Computed values

Cu2CdSnSe2S2 in C2, no. 5
functional: r2SCAN with independent particles and HSE06's gap, at long wavelengths
IPA birefringence Δn(0) in the static limit: 0.162
index of refraction n(λ → ∞) at the independent-particle level: 2.91

Sc7V9O24 in P1, no. 1
functional: r2SCAN+U with independent particles and r2SCAN+U's gap, at long wavelengths
IPA birefringence Δn(0) in the static limit: 0.083
index of refraction n(λ → ∞) at the independent-particle level: 2.29

columbite-type NiV2O6 in Pbcn
functional: r2SCAN+U with independent particles and r2SCAN+U's gap, at long wavelengths
IPA birefringence Δn(0) in the static limit: 0.260
index of refraction n(λ → ∞) at the independent-particle level: 2.84

Sr3AlSb3 in Cmce, no. 64
functional: an independent-particle absorption spectrum (r2SCAN+rVV10, shifted to G0W0's gap)
IPA birefringence Δn(0) in the static limit: 0.100
spread in the absorption edge across light polarizations: 0.12 eV
index of refraction n(λ → ∞) at the independent-particle level: 2.93
high-frequency dielectric constant ε∞ in the independent-particle approximation: 8.58
calculated optical absorption edge minus bandgap: 0.43 eV

SrYScTe4 in P2/m, no. 10
functional: r2SCAN with independent particles and HSE06's gap, at long wavelengths
IPA birefringence Δn(0) in the static limit: 0.269
index of refraction n(λ → ∞) at the independent-particle level: 2.76

Cu2VO3(AsO4) in Cc, no. 9
functional: r2SCAN+U with independent particles and r2SCAN+U's gap, at long wavelengths
IPA birefringence Δn(0) in the static limit: 0.235
index of refraction n(λ → ∞) at the independent-particle level: 2.10

YSb3Te6 in R3m, no. 160
functional: r2SCAN+D4 with independent particles and HSE06's gap, at long wavelengths
IPA birefringence Δn(0) in the static limit: 0.497
index of refraction n(λ → ∞) at the independent-particle level: 5.03

CuCdAlTe3 in Cc, no. 9
functional: r2SCAN with independent particles and HSE06's gap, at long wavelengths
IPA birefringence Δn(0) in the static limit: 0.047
index of refraction n(λ → ∞) at the independent-particle level: 2.79